Relaxed structures from a DFT study of Ag on In's site in InAl3P4 (P-43m)

They can include metastable forms and reference structures, such as a clean host or a free molecule. Learned potentials proposed many of the starting structures, and made any amorphous part.

A periodic cell (AgAl18In5P24, charge +2, net moment 2 μB), relaxed in HSE06:
48
Lattice="-5.5794 -5.5794 5.5794 -5.5794 5.5794 5.5794 -5.5794 0 -11.1589" pbc="T T T"
P -7.028 -1.429 -9.658
Al -8.383 0.049 -8.343
P -7.051 1.462 -6.999
Al -8.364 -2.792 -5.653
In -11.153 0.017 -5.582
In -5.578 -0.014 -5.559
Al -8.357 2.8 -5.519
P -9.719 -4.162 -4.139
P -7.063 -1.488 -4.137
P -9.696 1.448 -4.122
Al -11.235 -2.799 -2.795
Al -8.365 -0.015 -2.799
Al -2.792 -0.03 -2.797
Al -11.095 2.8 -2.783
Al -5.574 2.773 -2.775
P -7.053 -4.126 -1.483
P -9.7 -1.497 -1.496
P -4.137 -1.452 -1.462
P -7.035 1.44 -1.451
P -12.586 1.466 -1.483
P -15.234 -1.418 -1.439
P -9.696 4.124 -1.427
Al -8.372 -2.808 -0.008
In -11.139 -0.016 -0.02
In -5.58 0.004 0.01
Ag -0.033 -0.008 -0.033
Al -8.355 2.778 0.007
P -9.699 1.444 1.443
P -7.024 4.145 1.442
P -9.698 -4.124 1.464
P -12.578 -1.453 1.457
P -7.044 -1.462 1.45
P -4.134 1.482 1.478
Al -5.55 -2.769 2.763
Al -13.937 -0.068 2.796
Al -8.371 -0.003 2.787
Al -11.161 2.776 2.771
Al -5.625 2.821 2.805
P -7.043 -4.086 4.115
P -9.695 -1.461 4.119
P -4.132 -1.443 4.112
P -7.032 1.456 4.125
Al -8.354 2.815 5.537
Al -8.388 -2.766 5.61
In -11.149 0.005 5.555
P -7.041 -1.435 7.025
P -9.696 1.476 7.012
Al -8.345 0.054 8.343

A periodic cell (AgAl18In5P24, net moment 2 μB), relaxed in HSE06:
48
Lattice="-5.5794 -5.5794 5.5794 -5.5794 5.5794 5.5794 -5.5794 0 -11.1589" pbc="T T T"
P -7.037 1.454 -7.034
Al -8.359 -2.8 -5.623
In -5.57 -0.003 -5.589
Al -8.363 2.821 -5.597
P -9.696 -4.157 -4.181
P -7.044 -1.462 -4.144
P -12.598 -1.449 -4.137
P -9.697 1.481 -4.14
Al -11.174 -2.826 -2.828
Al -13.919 0.011 -2.807
Al -8.372 0.007 -2.809
Al -2.79 -0.023 -2.764
Al -11.158 2.852 -2.845
P -7.05 -4.132 -1.471
P -9.698 -1.48 -1.491
P -4.151 -1.463 -1.454
P -7.029 1.445 -1.454
P -12.58 1.479 -1.497
P -9.693 4.125 -1.463
P -15.23 -1.38 -1.449
Al -8.37 -2.795 -0.002
In -11.149 -0.002 -0.034
In -5.582 -0.003 0.027
Al -8.365 2.784 -0.002
P -12.585 -1.461 1.446
P -1.502 -1.373 1.443
P -9.703 1.447 1.448
P -9.689 -4.135 1.466
P -7.035 -1.482 1.483
P -4.155 1.48 1.49
P -7.04 4.13 1.458
Al -11.145 -2.794 2.794
Al -5.565 -2.829 2.825
Al -13.945 -0.025 2.76
Al -8.362 0.007 2.8
Al -2.818 0.014 2.801
Al -11.171 2.783 2.778
Al -5.576 2.853 2.839
P -9.693 -1.459 4.135
P -4.137 -1.452 4.13
P -7.041 1.482 4.133
P -7.045 -4.157 4.184
Al -8.378 -2.795 5.616
In -11.164 0 5.579
In -5.578 0.018 5.574
Al -8.372 2.822 5.591
Ag -5.575 5.495 5.569
P -9.7 1.455 7.03

A periodic cell (AgAl18In5P24, charge -2), relaxed in HSE06:
48
Lattice="-5.5794 -5.5794 5.5794 -5.5794 5.5794 5.5794 -5.5794 0 -11.1589" pbc="T T T"
P -7.037 1.451 -7.056
In -5.577 0.007 -5.61
Al -8.397 2.811 -5.634
Al -8.409 -2.819 -5.548
P -9.731 -4.145 -4.15
P -12.581 4.146 -4.155
P -7.024 -1.444 -4.138
P -9.705 1.466 -4.131
Al -11.129 -2.819 -2.828
Al -5.581 -2.775 -2.781
Al -13.978 -0.043 -2.757
Al -8.374 0.007 -2.804
Al -2.749 0.047 -2.761
Al -11.209 2.807 -2.821
P -4.098 -1.46 -1.463
P -9.712 -1.44 -1.453
P -7.031 1.46 -1.463
P -9.701 4.115 -1.474
P -7.032 -4.126 -1.447
P -12.625 1.452 -1.447
Al -8.368 -2.773 -0.002
In -11.179 0.002 0.005
In -5.553 0.002 -0.013
Al -8.368 2.803 -0.003
P -9.705 -4.126 1.442
P -7.022 -1.439 1.445
P -4.109 1.453 1.441
P -12.637 -1.456 1.458
P -9.705 1.46 1.459
P -7.037 4.117 1.468
Al -2.758 -0.045 2.748
Al -11.156 -2.775 2.774
Al -5.607 -2.817 2.824
Al -13.988 0.047 2.757
Al -8.36 0.006 2.797
Al -5.527 2.808 2.812
P -7.004 -4.144 4.144
P -4.121 -1.455 4.121
P -9.711 -1.445 4.129
P -7.032 1.469 4.124
P -4.149 4.142 4.145
Al -8.326 -2.818 5.542
In -11.159 0.005 5.601
In -5.58 -0.012 5.575
Al -8.338 2.81 5.631
P -7.034 -1.456 7.034
P -9.703 1.451 7.05
Ag -11.154 -0.004 11.151

A periodic cell (AgAl18In5P24, charge -1, net moment 1 μB), relaxed in HSE06:
48
Lattice="-5.5794 -5.5794 5.5794 -5.5794 5.5794 5.5794 -5.5794 0 -11.1589" pbc="T T T"
P -9.715 -1.48 -7.021
P -7.056 1.472 -7.034
Al -8.399 -2.848 -5.563
In -5.604 -0.001 -5.603
Al -8.393 2.856 -5.612
P -9.703 -4.202 -4.118
P -12.588 -1.478 -4.147
P -7.05 -1.462 -4.138
P -9.708 1.489 -4.144
Al -11.134 -2.84 -2.822
Al -5.587 -2.787 -2.792
Al -13.92 -0.014 -2.811
Al -8.38 0.014 -2.812
Al -2.799 0.007 -2.81
Al -11.173 2.852 -2.826
P -9.702 -1.457 -1.472
P -4.132 -1.449 -1.469
P -7.03 1.45 -1.462
P -12.599 1.472 -1.481
P -9.694 4.13 -1.453
P -7.012 -4.127 -1.434
Al -8.366 -2.782 -0.002
Ag -16.727 0 -0.005
In -11.157 0.006 -0.019
In -5.575 -0.003 0.008
Al -8.366 2.789 -0.005
P -9.719 -4.128 1.43
P -7.035 4.13 1.441
P -7.026 -1.466 1.473
P -12.603 -1.442 1.457
P -1.463 -1.359 1.45
P -9.701 1.451 1.456
P -4.137 1.464 1.466
Al -11.15 -2.784 2.781
Al -5.586 -2.85 2.821
Al -13.936 0.018 2.798
Al -8.352 0.011 2.803
Al -2.811 -0.004 2.802
Al -5.553 2.848 2.809
P -7.038 -4.214 4.121
P -9.679 -1.467 4.128
P -7.021 1.487 4.129
Al -8.334 -2.845 5.564
In -11.126 -0.001 5.59
In -5.574 0.003 5.572
Al -8.341 2.85 5.592
P -9.67 1.468 7.026
P -9.697 -1.369 9.685

A periodic cell (AgAl18In5P24, charge +4), relaxed in HSE06:
48
Lattice="-5.5794 -5.5794 5.5794 -5.5794 5.5794 5.5794 -5.5794 0 -11.1589" pbc="T T T"
P -7.056 1.461 -7.018
Al -8.338 -2.773 -5.667
In -5.585 -0.017 -5.568
Al -8.357 2.788 -5.512
P -9.659 -4.158 -4.146
P -7.065 -1.478 -4.142
P -9.695 1.438 -4.133
Al -11.223 -2.804 -2.793
Al -2.85 -0.089 -2.816
Al -8.37 -0.032 -2.795
Al -5.579 2.749 -2.773
Al -11.058 2.823 -2.821
P -7.054 -4.131 -1.493
P -9.685 -1.514 -1.491
P -4.196 -1.46 -1.457
P -7.053 1.437 -1.454
P -12.583 1.502 -1.524
P -15.27 -1.421 -1.447
P -9.699 4.137 -1.442
In -11.134 -0.021 -0.056
Al -8.375 -2.839 -0.009
In -5.623 -0.015 0.03
Al -8.373 2.772 -0.015
P -12.56 -1.459 1.436
P -1.511 -1.439 1.444
P -9.695 1.446 1.437
P -7.059 4.142 1.422
P -9.705 -4.13 1.469
P -7.06 -1.514 1.47
P -4.175 1.5 1.515
Al -11.186 2.752 2.748
Al -5.54 -2.808 2.775
Al -13.905 -0.095 2.794
Al -8.386 -0.043 2.771
Al -2.841 0.056 2.817
Al -5.705 2.825 2.803
P -7.101 -4.161 4.137
P -9.694 -1.486 4.114
P -4.144 -1.46 4.11
P -7.067 1.435 4.114
In -11.162 -0.021 5.543
Al -8.406 2.783 5.49
Ag -5.593 -5.549 5.584
In -5.59 0.011 5.57
Al -8.42 -2.774 5.652
P -7.04 -1.453 7.035
P -9.707 1.458 7.006
Al -8.339 0.059 8.331

A periodic cell (AgAl18In5P24, charge +3, net moment 1 μB), relaxed in HSE06:
48
Lattice="-5.5794 -5.5794 5.5794 -5.5794 5.5794 5.5794 -5.5794 0 -11.1589" pbc="T T T"
P -7.057 1.463 -7.01
Al -8.351 -2.795 -5.662
In -5.587 -0.023 -5.566
Al -8.359 2.806 -5.527
P -9.686 -4.156 -4.138
P -7.072 -1.487 -4.145
P -9.703 1.456 -4.142
Al -11.224 -2.809 -2.796
Al -2.838 -0.09 -2.811
Al -8.378 -0.019 -2.809
Al -11.09 2.824 -2.821
Al -5.585 2.755 -2.772
P -7.058 -4.131 -1.494
P -9.695 -1.504 -1.496
P -4.192 -1.466 -1.463
P -15.239 -1.398 -1.479
P -7.051 1.426 -1.452
P -12.59 1.484 -1.523
P -9.704 4.127 -1.442
Al -8.377 -2.826 -0.009
In -11.144 -0.01 -0.049
In -5.612 -0.01 0.027
Al -8.378 2.759 -0.009
P -12.566 -1.461 1.443
P -9.706 1.429 1.436
P -7.053 4.132 1.423
P -9.701 -4.131 1.472
P -7.057 -1.504 1.48
P -1.524 -1.398 1.465
P -4.172 1.483 1.506
Al -5.537 -2.813 2.781
Al -13.921 -0.092 2.791
Al -8.38 -0.021 2.79
Al -2.851 0.052 2.836
Al -11.178 2.757 2.75
Al -5.671 2.824 2.801
P -7.082 -4.161 4.132
P -9.691 -1.487 4.12
P -4.151 -1.461 4.125
P -7.056 1.456 4.125
In -11.164 -0.021 5.545
Al -8.397 2.805 5.51
Al -8.411 -2.792 5.642
In -5.589 0.019 5.57
Ag -5.589 5.543 5.572
P -7.03 -1.459 7.016
P -9.702 1.462 6.998
Al -8.326 0.05 8.305

A periodic cell (AgAl18In5P24), relaxed in HSE06:
48
Lattice="-5.5794 -5.5794 5.5794 -5.5794 5.5794 5.5794 -5.5794 0 -11.1589" pbc="T T T"
P -7.087 1.495 -7.017
Al -8.404 -2.877 -5.585
In -5.632 -0.006 -5.598
Al -8.395 2.892 -5.579
P -12.577 -1.501 -4.158
P -9.686 -4.283 -4.102
P -7.077 -1.49 -4.145
P -9.714 1.504 -4.146
Al -13.865 0.029 -2.861
Al -11.151 -2.871 -2.822
Al -5.593 -2.795 -2.798
Al -8.386 0.009 -2.82
Al -2.841 -0.021 -2.849
Al -11.153 2.885 -2.829
P -9.7 -1.484 -1.493
P -4.153 -1.443 -1.471
P -15.238 -1.288 -1.498
P -7.04 1.441 -1.465
P -12.574 1.488 -1.498
P -7.002 -4.129 -1.428
P -9.699 4.131 -1.432
Al -8.368 -2.795 -0.002
In -11.138 0.001 -0.029
In -5.592 0 0.022
Al -8.367 2.775 -0.002
P -9.736 -4.131 1.422
P -7.037 4.134 1.428
P -7.03 -1.485 1.486
P -12.581 -1.44 1.465
P -1.495 -1.282 1.49
P -9.694 1.442 1.463
P -4.159 1.49 1.489
Al -5.585 -2.874 2.819
Al -11.145 -2.796 2.791
Al -13.896 -0.022 2.844
Al -8.346 0.007 2.811
Al -5.581 2.885 2.819
Al -2.87 0.033 2.854
P -7.055 -4.286 4.103
P -9.661 -1.487 4.136
P -7.022 1.506 4.137
P -4.158 -1.501 4.151
Al -8.333 -2.872 5.574
In -11.105 -0.004 5.588
In -5.579 0.014 5.575
Al -8.339 2.889 5.574
Ag -5.575 5.549 5.576
P -9.651 1.493 7.013

A periodic cell (AgAl18In5P24), relaxed in HSE06:
48
Lattice="-5.5794 -5.5794 5.5794 -5.5794 5.5794 5.5794 -5.5794 0 -11.1589" pbc="T T T"
P -7.051 1.456 -7.025
Al -8.362 -2.813 -5.614
In -5.592 -0.008 -5.588
Al -8.363 2.834 -5.581
P -9.673 -4.181 -4.158
P -12.592 -1.461 -4.145
P -7.053 -1.464 -4.14
P -9.707 1.485 -4.143
Al -11.172 -2.841 -2.827
Al -13.905 0.014 -2.813
Al -8.382 0.007 -2.808
Al -2.81 -0.017 -2.795
Al -5.569 2.782 -2.783
Al -11.159 2.862 -2.841
P -7.028 -4.131 -1.456
P -9.702 -1.486 -1.489
P -4.152 -1.456 -1.463
P -7.04 1.443 -1.452
P -12.573 1.477 -1.493
P -9.698 4.129 -1.457
P -15.231 -1.359 -1.443
Al -8.368 -2.797 -0.002
In -11.143 -0.004 -0.03
In -5.587 -0.004 0.02
Al -8.367 2.79 -0.002
P -9.709 -4.132 1.45
P -1.502 -1.356 1.437
P -9.696 1.443 1.449
P -7.036 4.135 1.45
P -12.581 -1.451 1.456
P -7.03 -1.482 1.48
P -4.164 1.479 1.489
Al -5.567 -2.842 2.82
Al -13.926 -0.018 2.79
Al -8.354 0.006 2.802
Al -2.83 0.015 2.807
Al -11.169 2.783 2.776
Al -5.578 2.864 2.835
P -9.683 -1.466 4.131
P -4.143 -1.464 4.136
P -7.03 1.486 4.137
P -7.065 -4.182 4.155
Al -8.374 -2.811 5.607
In -11.141 -0.007 5.577
In -5.577 0.016 5.574
Al -8.371 2.833 5.578
Ag -5.577 5.532 5.574
P -9.686 1.456 7.021

A periodic cell (AgAl18In5P24, charge +2), relaxed in HSE06:
48
Lattice="-5.5794 -5.5794 5.5794 -5.5794 5.5794 5.5794 -5.5794 0 -11.1589" pbc="T T T"
P -7.047 1.452 -7.026
Al -8.34 -2.795 -5.666
In -5.579 -0.022 -5.572
Al -8.331 2.809 -5.551
P -9.67 -4.214 -4.228
P -9.704 1.479 -4.151
P -7.071 -1.479 -4.15
Al -11.122 2.878 -2.872
Al -11.201 -2.862 -2.85
Al -2.842 -0.084 -2.783
Al -8.383 -0.005 -2.816
Al -5.573 2.761 -2.773
P -7.068 -4.138 -1.495
P -9.701 -1.521 -1.523
P -4.211 -1.469 -1.458
P -7.048 1.43 -1.45
P -12.568 1.502 -1.542
P -9.702 4.127 -1.458
P -15.169 -1.334 -1.442
In -11.141 -0.006 -0.071
Al -8.381 -2.82 -0.009
In -5.618 -0.006 0.05
Al -8.377 2.766 -0.007
P -12.549 -1.466 1.439
P -1.594 -1.332 1.427
P -9.709 1.429 1.434
P -7.052 4.137 1.44
P -9.693 -4.14 1.476
P -7.055 -1.523 1.505
P -4.192 1.504 1.522
Al -5.563 -2.863 2.836
Al -13.919 -0.087 2.765
Al -8.372 -0.004 2.796
Al -2.881 0.05 2.844
Al -11.189 2.76 2.752
Al -5.639 2.878 2.851
P -9.687 -1.478 4.126
P -4.163 -1.469 4.133
P -7.054 1.479 4.135
P -7.1 -4.217 4.22
In -11.172 -0.018 5.549
Al -8.427 2.809 5.535
Al -8.419 -2.789 5.648
In -5.587 0.028 5.569
Ag -5.59 5.416 5.566
P -7.012 -1.465 7.007
P -9.713 1.453 7.017
Al -8.296 0.045 8.298

A periodic cell (AgAl18In5P24, charge +1, net moment 1 μB), relaxed in HSE06 with forces of up to 0.16 eV/Å left:
48
Lattice="-5.5794 -5.5794 5.5794 -5.5794 5.5794 5.5794 -5.5794 0 -11.1589" pbc="T T T"
P -7.042 1.478 -7.025
Al -8.369 -2.786 -5.622
In -5.582 0.007 -5.581
Al -8.37 2.83 -5.571
P -9.717 -4.138 -4.153
P -7.051 -1.457 -4.148
P -9.695 1.468 -4.142
Al -11.19 -2.791 -2.812
Al -8.365 0.006 -2.804
Al -2.795 -0.029 -2.802
Al -11.107 2.818 -2.805
P -7.045 -4.121 -1.48
P -9.703 -1.467 -1.491
P -4.154 -1.449 -1.476
P -12.597 1.483 -1.49
P -7.03 1.455 -1.462
P -9.695 4.143 -1.453
Al -8.371 -2.791 -0.016
In -11.144 0.005 -0.029
In -5.589 0 0.005
Al -8.365 2.789 -0.012
P -12.589 -1.443 1.443
P -9.701 1.456 1.44
P -7.033 4.143 1.429
P -9.692 -4.122 1.453
P -7.035 -1.475 1.463
P -1.524 -1.444 1.49
P -4.151 1.483 1.465
Al -11.147 -2.79 2.788
Al -5.55 -2.794 2.79
Al -13.943 -0.02 2.769
Al -8.366 0.003 2.779
Al -2.824 0.06 2.811
Al -11.175 2.786 2.76
Al -5.604 2.834 2.791
P -7.036 -4.145 4.138
P -9.68 -1.464 4.121
P -4.132 -1.439 4.123
P -7.035 1.469 4.11
In -11.156 0.006 5.548
Al -8.384 2.807 5.52
Al -8.368 -2.784 5.614
In -5.586 0.025 5.572
Ag -5.585 5.504 5.584
P -7.032 -1.434 7.026
P -9.698 1.473 7.008
Al -8.357 0.038 8.344
P -9.69 -1.402 9.686

A periodic cell (AgAl18In5P24, charge +1, net moment 3 μB), relaxed in HSE06:
48
Lattice="-5.5794 -5.5794 5.5794 -5.5794 5.5794 5.5794 -5.5794 0 -11.1589" pbc="T T T"
P -7.044 1.474 -7.023
Al -8.365 -2.779 -5.623
In -5.576 0.006 -5.581
Al -8.379 2.801 -5.549
P -9.714 -4.115 -4.142
P -7.044 -1.458 -4.143
P -9.699 1.444 -4.126
Al -11.195 -2.779 -2.797
Al -8.361 -0.005 -2.794
Al -2.788 -0.016 -2.798
Al -11.122 2.805 -2.809
P -7.042 -4.123 -1.478
P -9.703 -1.465 -1.476
P -4.139 -1.446 -1.468
P -12.603 1.477 -1.483
P -7.035 1.459 -1.462
P -9.703 4.137 -1.461
Al -8.368 -2.795 -0.014
In -11.153 0.002 -0.023
In -5.59 0.003 -0.003
Al -8.37 2.793 -0.011
P -12.601 -1.447 1.444
P -1.455 -1.441 1.443
P -9.705 1.457 1.438
P -7.034 4.14 1.434
P -9.694 -4.119 1.454
P -7.039 -1.464 1.454
P -4.141 1.476 1.461
Al -11.155 -2.792 2.784
Al -5.552 -2.778 2.778
Al -13.949 -0.017 2.773
Al -8.379 -0.004 2.773
Al -2.791 0.042 2.784
Al -11.166 2.789 2.769
Al -5.627 2.802 2.787
P -7.032 -4.113 4.121
P -9.694 -1.464 4.116
P -4.116 -1.438 4.105
P -7.048 1.446 4.111
Al -8.365 2.805 5.534
Ag -5.581 -5.569 5.569
Al -8.373 -2.776 5.605
In -11.154 0.003 5.554
In -5.578 0.014 5.566
P -7.042 -1.429 7.033
P -9.7 1.477 7.009
Al -8.373 0.045 8.355
P -9.714 -1.44 9.701

A periodic cell (AgAl18In5P24, charge +2, net moment 2 μB), relaxed in DD-RSH-CAM:
48
Lattice="-5.5794 -5.5794 5.5794 -5.5794 5.5794 5.5794 -5.5794 0 -11.1589" pbc="T T T"
P -7.043 -1.446 -9.645
Al -8.384 0.051 -8.342
P -7.055 1.469 -7.001
Al -8.36 -2.793 -5.654
In -5.578 -0.012 -5.562
Al -8.358 2.8 -5.516
P -9.697 -4.147 -4.122
P -7.065 -1.489 -4.135
P -9.695 1.447 -4.122
Al -11.237 -2.798 -2.797
Al -8.367 -0.014 -2.8
Al -2.797 -0.031 -2.797
Al -11.089 2.8 -2.784
Al -5.572 2.772 -2.774
P -7.054 -4.123 -1.484
P -9.698 -1.5 -1.499
P -4.141 -1.455 -1.464
P -15.224 -1.431 -1.451
P -7.038 1.441 -1.457
P -12.586 1.472 -1.491
P -9.69 4.124 -1.429
Al -8.373 -2.808 -0.008
In -11.138 -0.013 -0.021
In -5.582 0.007 0.013
Ag -0.029 -0.006 -0.029
Al -8.354 2.775 0.006
P -9.695 1.447 1.446
P -7.031 4.143 1.444
P -9.697 -4.122 1.466
P -12.575 -1.458 1.457
P -7.045 -1.469 1.452
P -4.132 1.488 1.484
Al -5.55 -2.77 2.767
Al -13.93 -0.071 2.796
Al -8.368 -0.004 2.785
Al -11.163 2.775 2.769
Al -5.631 2.821 2.805
P -7.057 -4.077 4.104
P -9.69 -1.463 4.116
P -4.126 -1.446 4.109
P -7.038 1.457 4.124
Al -8.357 2.815 5.536
Al -8.388 -2.765 5.612
In -11.148 0.002 5.555
In -5.575 0.014 5.575
P -7.046 -1.436 7.03
P -9.697 1.481 7.014
Al -8.347 0.057 8.343

A periodic cell (AgAl18In5P24, net moment 2 μB), relaxed in DD-RSH-CAM:
48
Lattice="-5.5794 -5.5794 5.5794 -5.5794 5.5794 5.5794 -5.5794 0 -11.1589" pbc="T T T"
P -7.039 1.455 -7.034
Al -8.357 -2.797 -5.625
In -5.57 -0.004 -5.589
Al -8.363 2.821 -5.598
P -9.686 -4.146 -4.17
P -7.046 -1.464 -4.141
P -12.599 -1.45 -4.135
P -9.694 1.483 -4.138
Al -11.177 -2.824 -2.826
Al -13.92 0.01 -2.807
Al -8.372 0.008 -2.809
Al -2.792 -0.025 -2.767
Al -11.159 2.851 -2.844
P -7.052 -4.129 -1.473
P -9.694 -1.483 -1.493
P -4.149 -1.468 -1.457
P -15.227 -1.385 -1.454
P -7.031 1.446 -1.455
P -12.583 1.479 -1.499
P -9.69 4.121 -1.465
Al -8.37 -2.795 -0.002
In -11.15 -0.004 -0.035
In -5.581 -0.004 0.026
Al -8.365 2.783 -0.002
P -12.587 -1.464 1.448
P -1.506 -1.379 1.448
P -9.702 1.447 1.449
P -9.688 -4.132 1.467
P -7.038 -1.483 1.485
P -4.153 1.481 1.492
P -7.043 4.127 1.459
Al -11.146 -2.795 2.795
Al -5.562 -2.827 2.822
Al -13.943 -0.027 2.762
Al -8.362 0.007 2.801
Al -2.817 0.013 2.801
Al -11.171 2.782 2.777
Al -5.576 2.852 2.838
P -9.689 -1.462 4.132
P -4.135 -1.453 4.128
P -7.043 1.485 4.132
P -7.055 -4.146 4.172
Al -8.38 -2.794 5.617
In -11.164 -0.002 5.578
In -5.578 0.019 5.574
Al -8.372 2.822 5.592
Ag -5.575 5.502 5.571
P -9.698 1.456 7.031

A periodic cell (AgAl18In5P24, charge -2), relaxed in DD-RSH-CAM:
48
Lattice="-5.5794 -5.5794 5.5794 -5.5794 5.5794 5.5794 -5.5794 0 -11.1589" pbc="T T T"
P -7.038 1.451 -7.059
In -5.576 0.006 -5.612
Al -8.395 2.809 -5.634
Al -8.407 -2.817 -5.547
P -9.725 -4.139 -4.145
P -7.025 -1.444 -4.135
P -9.703 1.469 -4.129
P -12.586 4.14 -4.149
Al -11.128 -2.817 -2.826
Al -5.581 -2.775 -2.781
Al -13.976 -0.044 -2.758
Al -8.374 0.008 -2.803
Al -2.751 0.048 -2.763
Al -11.21 2.805 -2.818
P -4.094 -1.463 -1.467
P -9.709 -1.44 -1.454
P -7.033 1.463 -1.464
P -9.697 4.112 -1.478
P -7.032 -4.123 -1.446
P -12.629 1.452 -1.447
Al -8.368 -2.772 -0.002
In -11.179 0.001 0.006
In -5.553 0.001 -0.015
Al -8.368 2.803 -0.002
P -9.705 -4.124 1.442
P -7.024 -1.438 1.445
P -4.106 1.453 1.441
P -12.64 -1.458 1.461
P -9.703 1.463 1.461
P -7.04 4.114 1.472
Al -2.76 -0.046 2.75
Al -11.157 -2.775 2.774
Al -5.608 -2.815 2.821
Al -13.986 0.048 2.759
Al -8.36 0.007 2.797
Al -5.526 2.806 2.81
P -7.01 -4.138 4.139
P -4.119 -1.458 4.119
P -9.71 -1.447 4.126
P -7.034 1.472 4.122
P -4.145 4.137 4.141
Al -8.328 -2.816 5.541
In -11.159 0.003 5.602
In -5.579 -0.011 5.575
Al -8.34 2.808 5.632
P -7.035 -1.458 7.035
P -9.702 1.452 7.053
Ag -11.155 -0.003 11.152

A periodic cell (AgAl18In5P24, charge -1, net moment 1 μB), relaxed in DD-RSH-CAM:
48
Lattice="-5.5794 -5.5794 5.5794 -5.5794 5.5794 5.5794 -5.5794 0 -11.1589" pbc="T T T"
P -9.712 -1.481 -7.023
P -7.058 1.474 -7.037
Al -8.398 -2.846 -5.563
In -5.603 -0.002 -5.604
Al -8.392 2.855 -5.612
P -9.698 -4.195 -4.113
P -12.589 -1.479 -4.145
P -7.051 -1.463 -4.136
P -9.705 1.491 -4.142
Al -11.133 -2.838 -2.821
Al -5.587 -2.787 -2.792
Al -13.919 -0.014 -2.811
Al -8.379 0.014 -2.811
Al -2.801 0.007 -2.812
Al -11.172 2.851 -2.825
P -9.699 -1.458 -1.473
P -4.129 -1.452 -1.472
P -12.601 1.474 -1.482
P -7.032 1.452 -1.464
P -9.691 4.128 -1.456
P -7.014 -4.125 -1.435
Al -8.366 -2.782 -0.002
Ag -16.728 0 -0.005
In -11.157 0.006 -0.018
In -5.575 -0.004 0.007
Al -8.367 2.788 -0.005
P -9.718 -4.126 1.431
P -7.038 4.127 1.443
P -7.028 -1.467 1.474
P -12.606 -1.444 1.46
P -1.47 -1.368 1.457
P -9.699 1.453 1.459
P -4.135 1.466 1.467
Al -11.15 -2.784 2.781
Al -5.585 -2.848 2.819
Al -13.935 0.019 2.798
Al -8.352 0.011 2.803
Al -2.812 -0.003 2.803
Al -5.554 2.846 2.807
P -7.045 -4.205 4.114
P -9.677 -1.469 4.126
P -7.024 1.489 4.127
Al -8.335 -2.843 5.565
In -11.126 -0.001 5.59
In -5.574 0.003 5.572
Al -8.343 2.848 5.591
P -9.668 1.47 7.028
P -9.692 -1.376 9.679

A periodic cell (AgAl18In5P24, charge +4), relaxed in DD-RSH-CAM:
48
Lattice="-5.5794 -5.5794 5.5794 -5.5794 5.5794 5.5794 -5.5794 0 -11.1589" pbc="T T T"
P -7.057 1.462 -7.018
Al -8.338 -2.771 -5.668
In -5.583 -0.018 -5.567
Al -8.358 2.787 -5.512
P -9.647 -4.128 -4.12
P -7.067 -1.482 -4.138
P -9.691 1.437 -4.131
Al -11.226 -2.797 -2.787
Al -2.847 -0.089 -2.813
Al -8.369 -0.03 -2.797
Al -5.582 2.749 -2.773
Al -11.053 2.815 -2.816
P -7.055 -4.127 -1.497
P -9.679 -1.514 -1.491
P -4.191 -1.463 -1.459
P -15.257 -1.45 -1.476
P -7.056 1.439 -1.454
P -12.589 1.502 -1.527
P -9.695 4.134 -1.445
In -11.133 -0.021 -0.054
Al -8.376 -2.84 -0.009
In -5.622 -0.014 0.027
Al -8.373 2.773 -0.015
P -12.565 -1.461 1.438
P -9.692 1.449 1.437
P -7.061 4.141 1.424
P -9.704 -4.127 1.473
P -7.065 -1.513 1.469
P -1.525 -1.468 1.473
P -4.169 1.5 1.519
Al -11.184 2.753 2.747
Al -5.538 -2.802 2.77
Al -13.908 -0.094 2.792
Al -8.387 -0.042 2.772
Al -2.841 0.054 2.821
Al -5.71 2.818 2.799
P -7.114 -4.131 4.114
P -9.693 -1.491 4.109
P -4.144 -1.462 4.109
P -7.072 1.433 4.112
In -11.163 -0.022 5.54
Al -8.405 2.781 5.489
Ag -5.592 -5.551 5.584
In -5.59 0.015 5.57
Al -8.42 -2.771 5.653
P -7.04 -1.453 7.036
P -9.707 1.459 7.007
Al -8.34 0.057 8.327

A periodic cell (AgAl18In5P24, charge +3, net moment 1 μB), relaxed in DD-RSH-CAM:
48
Lattice="-5.5794 -5.5794 5.5794 -5.5794 5.5794 5.5794 -5.5794 0 -11.1589" pbc="T T T"
P -7.061 1.465 -7.011
Al -8.351 -2.796 -5.66
In -5.587 -0.024 -5.568
Al -8.362 2.807 -5.528
P -9.667 -4.135 -4.112
P -7.073 -1.489 -4.141
P -9.701 1.459 -4.139
Al -11.224 -2.806 -2.791
Al -2.838 -0.09 -2.815
Al -8.378 -0.019 -2.811
Al -11.092 2.82 -2.818
Al -5.587 2.755 -2.773
P -7.057 -4.127 -1.494
P -9.689 -1.504 -1.496
P -4.186 -1.468 -1.466
P -15.23 -1.415 -1.498
P -7.054 1.429 -1.453
P -12.594 1.482 -1.524
P -9.702 4.122 -1.444
Al -8.376 -2.826 -0.009
In -11.145 -0.013 -0.047
In -5.61 -0.012 0.023
Al -8.379 2.76 -0.009
P -12.571 -1.464 1.447
P -9.704 1.43 1.438
P -7.055 4.128 1.424
P -9.702 -4.127 1.472
P -7.062 -1.503 1.481
P -1.533 -1.415 1.484
P -4.167 1.482 1.508
Al -5.537 -2.811 2.776
Al -13.92 -0.091 2.795
Al -8.38 -0.021 2.792
Al -2.851 0.047 2.839
Al -11.176 2.758 2.751
Al -5.67 2.821 2.798
P -7.1 -4.139 4.105
P -9.69 -1.491 4.115
P -4.152 -1.465 4.125
P -7.058 1.459 4.123
In -11.163 -0.023 5.546
Al -8.395 2.806 5.513
Al -8.411 -2.793 5.641
In -5.589 0.022 5.57
Ag -5.588 5.555 5.572
P -7.03 -1.462 7.015
P -9.699 1.464 6.999
Al -8.327 0.046 8.303
